Computed values

Calculations on an isolated slab with 4 metal-atom layers built from bulk ferroelectric Pca21 HfO2 in the (010) orientation (bare slab, polar direction along c) with HSE06 on r2SCAN+rVV10 geometries (remark: not checked against measurements; it may have no barrier to the lower form; only metastable; the k-mesh can miss a band edge) yield a χ (bulk CBM, two-surface average) of 2.42 eV.
Calculations on a substrate-free Hf0.5Zr0.5O2 film 7 cation layers thick, cut parallel to the (110) plane of the monoclinic P21/c crystal (Hf planes alternating with Zr planes, no capping or adsorbates) with HSE06 on r2SCAN+rVV10 geometries (remark: not checked against measurements; the k-mesh can miss a band edge) yield a bulk-referenced EA on the higher-vacuum-level side of the slab of 1.53 eV and an electron affinity (EA) based on the bulk conduction band edge, on the side where the vacuum level is lower of 1.40 eV.
Calculations on an isolated slab with 12 metal-atom layers built from bulk ferroelectric Pca21 ZrO2 in the (001) orientation (c-axis polarization, per 27 Å² cell: 1 extra OH⁻ on the positive side, 1 extra H⁺ on the negative side) with r2SCAN+rVV10 (remark: not checked against measurements; sensitive to the arrangement of H; the k-mesh can miss a band edge) yield an electron affinity of the P+ face measured from the bulk EC of 2.52 eV and an electron affinity from the bulk CBM at the negative polar surface of 2.16 eV.